Calculated properties

formula & system & theory & magnetic moment summed over the atomic spheres of the SiHO at 90.25 fs [μ_B] & magnetic moment summed over the atomic spheres of the SiHO at 112.59 fs [μ_B] & magnetic moment summed over the atomic spheres of the SiHO at 136.32 fs [μ_B] \\
\hline
Si$_{0.5}$Ge$_{0.5}$(100) (2×1), H-capped on every dimer atom, with 0.8 nm⁻² of extra O added & recoil ejection of SiHO from the surface, kick along the outward normal to the group SiHO as a whole with ligands that it shared with its neighbours, which has 1 Si-Si, 1 Si-Ge and 1 O-Si bonds to the surface and whose Si lies 1.38 Å below the highest atom, 1.22 nm² cell at 0 K, one trajectory after a recoil of 10.59 eV & r2SCAN molecular dynamics & 0.00 & 0.40 & 0.44 \\